We ran r²SCAN+rVV10 on the reaction N-H* + Ti(NMe2)4 → N-Ti(NMe2)3* + HNMe2 (first ligand exchange) on Si(100)-(2×1), with one NH2 and one H on each dimer, and every NH2 on the same side of the row (1.18 nm² cell) and found that its outward dipole change Δμ per cell (TS − initial surface) is 0.29 e Å, its TS partial charge on the reacting H atom (Hirshfeld partitioning) is 0.04 e, its TS partial charge on the reacting Ti atom (Hirshfeld partitioning) is 0.87 e and its outward dipole of the supercell after the reaction and removal of any gaseous by-product, minus that of the pre-reaction surface is 0.33 e Å.

We ran r²SCAN on HSE06 geometries on Al on Ga's site next to Li on Ga's site in β-Ga2O3 (C2/m) (charge -1, spin 1/2, on the Ga site with 4 O at a mean 1.84 Å and the Ga site with 6 O at a mean 2.00 Å, about C1 symmetry, nucleus: Ga with 6 O at 1.92 to 2.09 Å, 2.01 Å from the atom with the most spin) (remark: the isotropic part lacks core polarization; in a test radical the isotropic part was over 25% off the all-electron value) and found that its Fermi contact term for ⁶⁹Ga is -68.7 MHz and its axial hyperfine coupling constant b of ⁶⁹Ga (with A∥ = a + 2b) is -1.12 MHz.

When the aqueous cleavage of the Ge-O bond of Ge(OH)-OGeOH (a cluster model of GeO) by water (3 further explicit waters, in pure water, associative path) is calculated with ωB97M-V/C-PCM//B3LYP-D4 (remark: this method missed its lab check), the largest free energy barrier at 25 °C measured from the reactants or any preceding minimum is 40.1 kJ/mol and the log10(k_Eyring/s⁻¹) per bond at 25 °C in pure water is 5.8.

When the reaction CCTBA → CO* + C11H10Co2O5* (dissociative adsorption) on bare Pt(111) surface (1.07 nm² cell) is calculated with r²SCAN+rVV10 (remark: its electronic state is in doubt), the zero-point vibrational energy (ZPVE) correction to the barrier height, measured from the adsorbed state is -0.01 eV, the change in the transition-state energy on including ZPE, versus separated reactants is -0.05 eV, the ΔZPE_ads before reaction is -0.04 eV and the ΔZPE of reaction (separated reactants → product) is -0.04 eV.

We ran r2SCAN meta-GGA on an O atom (bonded to 3 Ga; 3.72 Å from the defect) at interstitial H (charge +1; as a hydroxyl; nearest metals Zn at 2.4 Å, Ga at 2.4 Å, Zn at 2.4 Å, Ga at 2.6 Å and Zn at 3.0 Å) in amorphous oxide of Ga and Zn in the atomic ratio 1:1 (remark: such values missed their lab check; a learned potential made the glass) and found that its NQCC C_Q for ¹⁷O is 5.40 MHz and its asymmetry parameter of the nuclear quadrupole interaction is 0.19.

When an Ag-on-Zn substitution paired with a S-on-O substitution in zinc monoxide (ZnO) (charge 0, spin 1/2, about C3v symmetry, nucleus: Zn with 4 O at 1.97 to 2.02 Å, 4.69 Å from the atom with the most spin) is calculated with HSE06 hybrid DFT, the ⁶⁷Zn quadrupolar coupling constant C_Q is 6.74 MHz, the nuclear quadrupole coupling asymmetry η is 0.00, the atomic spin population (Voronoi partitioning) is 0.004 electrons, the s-orbital spin population in the atom's PAW sphere is 0.001 electrons, the p-orbital spin population in the atom's PAW sphere is 0.002 electrons and the d-orbital spin population in the atom's PAW sphere is 0.001 electrons.

When Ga on the As site paired with an As-site vacancy in gallium monoarsenide (GaAs) (charge 0, spin 1/2, about C1 symmetry, nucleus: Ga with 3 As at 2.50 to 2.63 Å and 1 Ga at 2.80 Å, 5.2 Å from the atom with the most spin) is calculated with r²SCAN on HSE06 geometries, the atomic spin population (Voronoi partitioning) is -0.005 electrons.

We ran r²SCAN+rVV10 on the reaction Si-O + HCl → Si-Cl + H-O of one molecule with one Si-O bond in amorphous-phase Al2SiO5 (at one 1.57 Å bond picked for a low transition state, with the attacked Si bonded to 4 O, and the leaving O to 1 Si and 1 Al at an angle of 134° to the bond) (remark: a learned potential made the glass) and found that its theoretical electronic gap of the cell at k = 0 before the gas molecule enters is 4.63 eV and its theoretical band gap E_g of the simulation cell (Γ point, pre-reactive complex) is 4.61 eV.

When an oxygen divacancy in ordered Hf0.5Zr0.5O2 (Pc) (on the O site with 2 Hf + 1 Zr neighbours at a mean 2.11 Å and the O site with 2 Hf + 2 Zr neighbours at a mean 2.19 Å, net spin 0 μB at charge -2 and 1 μB at charge -3) is calculated with r2SCAN meta-GGA (remark: one charge is never the lowest (negative U); one charge would lose its carrier to a band; from an extrapolated curve; such values missed their lab check), the reorganisation energy λ for q = -3, starting at the q = -2 equilibrium geometry is 0.68 eV and the Huang–Rhys factor on the q = -3 potential energy surface, starting from the q = -2 structure is 19.

When Mg on Zr's site next to Ta on Zr's site in monoclinic ZrO2 (P21/c) (charge -2, spin 1/2, about C1 symmetry, nucleus: O with 1 Zr at 1.98 Å, 1 Ta at 2.00 Å and 1 Mg at 2.16 Å, 2.0 Å from the atom with the most spin) is calculated with HSE06 hybrid DFT, the ¹⁷O A_iso is 5.91 MHz, the anisotropic ¹⁷O hyperfine coupling constant b (A∥ = a + 2b) is -2.49 MHz, the electric quadrupole interaction constant eQV_zz/h of O-17 is -1.65 MHz, the nuclear quadrupole coupling asymmetry η is 0.86, the atomic spin population (Voronoi partitioning) is 0.033 electrons and the s-orbital spin population in the atom's PAW sphere is -0.001 electrons.

When dissolved Re in HfC (Fm-3m) (rich limits set by the pure elements or spontaneous vacancies, ignoring other compounds) is calculated with PBEsol on r²SCAN geometries (remark: the same calculation in r2SCAN missed its lab check; this route is in doubt), the equilibrium E_a for Hf-vacancy-assisted diffusion from the ground-state site, Hf-rich is 12.44 eV and the C-rich equilibrium activation enthalpy of diffusion via V_Hf, with its most stable site as the zero of energy is 11.23 eV.

We ran HSE06 on r²SCAN+rVV10 geometries on vacancy-compensated Al-doped Zn0.67Mg0.33O in the layered hexagonal phase, kept flat, with 8.33% Al and 4.17% vacancies per cation site (stress-free, one quasi-random Zn26Mg16Al4O48 cell) (remark: not checked against measurements) and found that its ΔE_VBM with respect to the wurtzite phase (aligned at anion sites) is -0.40 eV and its E_CBM − E_CBM(wurtzite), aligned at the anions is 0.10 eV.

When the reaction O-H* + Ti(C5Me5)(OMe)3 → O-Ti(OMe)3* + C5Me5H (first ligand exchange) on α-cristobalite SiO2(101) with a single-silanol surface concentration of 4.9 × 10¹⁴ cm⁻² (1.63 nm² cell) is calculated with RPBE//r²SCAN+rVV10 (remark: not checked against measurements), the reactant E_ad (negative for exothermic adsorption) is 0.00 eV, the net energy change from isolated reactants to isolated products is -0.78 eV, the overall reaction energy at the most favourable site found (isolated reactants → isolated products) is -0.63 eV, the energy change on going from infinitely separated reactants to surface-bound products, before any desorb is 0.89 eV and the desorption energy of the gas-phase product is -1.67 eV.

When interstitial fluorine in low-density amorphous InGaZnO4 (4.75 g/cm³) (at a site where it rests at charge -1 as a fluoride ion, with F bonded to Zn at 1.93 Å, In at 2.25 Å, Fermi level at the conduction band minimum, against ½F2) is calculated with HSE06 hybrid DFT (remark: a learned potential made the glass; not checked against measurements; one site in one model), the E_form, charge state -1 is -3.76 eV.

We ran DD-PBE0 on HSE06 geometries on a Cu-on-Mg substitution in magnesium monoxide (MgO) (charge +1, spin 1, about Oh symmetry, nucleus: O with 1 Cu at 2.03 Å and 5 Mg at 2.11 to 2.21 Å, 2.03 Å from the atom with the most spin, mean of 6 alike) and found that its ¹⁷O A_iso is -22.5 MHz, its anisotropic ¹⁷O hyperfine coupling constant b (A∥ = a + 2b) is -13.3 MHz, its electric quadrupole interaction constant eQV_zz/h of O-17 is -4.33 MHz and its atomic spin population (Voronoi partitioning) is 0.145 electrons.

We ran r2SCAN meta-GGA on H diffusion along the coherent interface of Ir(111) with Ru(0001) (matched at 1:1 surface cells, rotated by 0°, Ru strained by 0.5% and 0.5%) (remark: this method missed its lab check; an idealized interface; the defect probably lies lower away from the interface) and found that its activation energy for migration of interstitial H along [-101] is 0.38 eV and its activation energy for migration of interstitial H along [1-21] is 0.38 eV.

We ran r²SCAN on HSE06 geometries on an O-on-N substitution paired with an Y-on-Al substitution in aluminium nitride (AlN) (charge 0, spin 1/2, about C1 symmetry, nucleus: N with 4 Al at 1.87 to 1.90 Å, 1.9 Å from the atom with the most spin) (remark: this charge is never the stable one) and found that its quadrupolar coupling constant C_Q for nitrogen-14 is -0.19 MHz and its atomic spin population (Voronoi partitioning) is 0.061 electrons.

When a F-on-O substitution paired with a Zr-on-Sc substitution in cubic scandium(III) oxide (charge 0, on the Sc site with 6 O at 2.08 to 2.16 Å, atom: F with 3 Sc at 2.14 to 2.27 Å, 1 Zr at 2.64 Å and 4 O at 2.66 to 2.76 Å, part of the defect) is calculated with HSE06 ΔSCF on r²SCAN geometries (remark: such values missed their lab check, which had only other elements), the F 1s XPS chemical shift vs. F on the O site (q = +1) is -0.73 eV.

We ran HSE06 hybrid DFT on an In-on-Hf substitution paired with a Ti-on-Hf substitution in m-hafnium dioxide (in its lowest form at each charge) (remark: not checked against measurements) and found that its lowest eigenvalue of the elastic dipole tensor in charge state -1, with the Fermi level at the VBM (positive for lattice expansion) is -6.4 eV, its second-largest principal value of the elastic dipole tensor P_ij at q = -1 with the Fermi level at the valence band edge (positive sign for expansion) is -1.6 eV and its largest principal value of the elastic dipole tensor in charge state -1 with the Fermi level at the VBM (positive for lattice expansion) is 1.3 eV.

We ran G0W0@ωB97X-D3(BJ)//ωB97X-D3(BJ) on gaseous Fe(allyl)2 (name: bis(allyl)iron) (remark: not checked against measurements) and found that its E_B of occupied level 13 (numbered from the HOMO, degenerate levels grouped) is 13.1 eV, its E_B of occupied level 14 (numbered from the HOMO, degenerate levels grouped) is 13.2 eV, its E_B of occupied level 15 (numbered from the HOMO, degenerate levels grouped) is 13.4 eV, its E_B of occupied level 16 (numbered from the HOMO, degenerate levels grouped) is 13.5 eV, its E_B of occupied level 17 (numbered from the HOMO, degenerate levels grouped) is 14.5 eV and its E_B of occupied level 18 (numbered from the HOMO, degenerate levels grouped) is 16.1 eV.

We ran r2SCAN meta-GGA on hydrogen interstitial (H_i) in amorphous Sn-Zn oxide with Sn:Zn = 1:1 (mean over samples, Fermi level at the conduction band minimum, against ½H2) (remark: a learned potential made the glass; the activation energy is too high, to judge by measurements on In-Ga-Zn oxides) and found that its E_f + E_m (lowest formation energy, long-range migration barrier), q = +1 is -0.18 eV.

We ran harmonic transition-state theory on rev-vdW-DF2 on cyclo[CCCH2CH2CCCH2CH2](ads) + O(ads) → cyclo[CCCH2CH2CCCH2CH](ads) + OH(ads) on Ir(100) (remark: this method missed its lab check on barriers) and found that its log10 of the forward rate constant in s⁻¹ at 200 °C, per site at unit coverages is 3.6, its log10 of the forward rate constant in s⁻¹ at 300 °C, per site at unit coverages is 5.3, its log10 of the forward rate constant in s⁻¹ at 400 °C, per site at unit coverages is 6.4 and its base-10 logarithm of the per-site reverse rate constant in s⁻¹ at 300 °C and unit coverages is 3.5.

When a P-on-O substitution in alpha-aluminium oxide (neutral, 1 unpaired electron) is calculated with HSE06 (partly with r²SCAN force constants) + T-matrix (remark: not checked against measurements; leaves out scattering by the defect's spin or reorientation), the ν_res, lowest resonant scattering frequency of phonons, sharp or broad, from phase shifts is 4.7 THz.

We ran rev-vdW-DF2//r²SCAN+rVV10 on the reaction SiH3CH3(g) → SiH2CH3* + H* (dissociative adsorption) at the two atoms of one dimer (bare Si and bare Si) on otherwise H-covered 3C-SiC(001)-2×1 (1.52 nm² cell) (remark: r2SCAN+rVV10 missed its lab check on barriers) and found that its E_a (relative to the adsorbed state) is 0.20 eV, its E_TS − E(separated reactants) is -0.41 eV and its E_a,rev is 2.43 eV.

We ran RPBE//rev-vdW-DF2 on the reaction MoOCl4* → MoCl4* + O* on Si-terminated Mo3Si(110) precovered with 8.9 Si per nm² (1.35 nm² cell) (remark: the surface itself rearranges; only an estimate, as no saddle converged) and found that its apparent activation energy relative to the gas-phase reactant is 0.17 eV.

We ran r2SCAN meta-GGA on P42/nmc ZrO2 containing 6.25 cation% Sc, compensating O vacancies on 1.56% and further uncompensated O vacancies on 3.12% of the O sites (stress-free, one quasi-random Zr30Sc2O61 cell) (remark: the same calculation in r2SCAN+rVV10 missed its lab check) and found that its total energy relative to the ferroelectric orthorhombic phase (Pca21) is 5.4 meV per formula unit.

When polar orthorhombic (Pca21) HfO2 with Y on 6.25% of the cation sites and compensating vacancies on 1.56% of the O sites, with the dopants filling adjacent cation planes in turn, normal to the polar phase's c axis (stress-free, Hf30Y2O63 cell, uniform polarization reversal with oxygen crossing the cation planes, through Pbcm) is calculated with GGA-PBEsol (remark: not checked against measurements), the polarisation switching barrier is 157.6 meV per formula unit, the energy of the switched state relative to the initial state, with the dopant sites unchanged is -0.1 meV per formula unit and the P_sp (half the switching charge along c) is 65.8 μC/cm².

We ran PBEsol on r²SCAN geometries on interstitial Zn (Zn_i) diffusion in elemental tantalum (Ta) (P4_2/mnm) (remark: the same calculation in r2SCAN missed its lab check) and found that its maximum saddle-point energy along the path, referenced to the guest atom on a substitutional site is 3.75 eV.

We ran r2SCAN meta-GGA on Pd at an W site in a-Ru46W28N26 (mean over sites) (remark: a learned potential made the glass) and found that its net atomic charge of Pd from Bader analysis is -0.04 e, its Pd Bader volume is 15.2 Å^3, its μ(Pd) is 0 μ_B and its d_NN of Pd is 2.20 angstrom.

When SiH3N(CH3)2 adsorbed on Si-terminated IrSi(011) (axes b < a < c) carrying 5.1 preadsorbed F per nm² (1.57 nm² cell) is calculated with RPBE//rev-vdW-DF2 (remark: the same calculation in rev-vdW-DF2 missed its lab check on clean surfaces; it may split as it lands), the ΔE_ads (negative for stable adsorption) is -0.21 eV.

We ran LDA + Kubo-Greenwood on PBEsol geometries on tantalum atoms randomly occupying hafnium lattice sites in hafnium(III) nitride (HfN) (Fm-3m) (12.0 per 100 lattice sites, or 24% of the Hf sites, atoms at rest, averaged over directions) and found that its residual electrical resistivity is 20.6 uOhm cm and its specific residual resistivity of the defects ρ_0/c is 1.7 μΩ cm per % of sites.

When F absorbed interstitially just under the (110) surface of Rh (1.6 F atoms/nm², most stable site up to 2.15 Å deep) is calculated with rev-vdW-DF2 (remark: a host atom moved far off its site), the F z-coordinate relative to the top atoms of the clean slab (positive towards vacuum) is -1.84 angstrom, the closest fluorine–rhodium contact distance is 1.98 angstrom and the partial charge on F from Bader analysis is -0.64 e.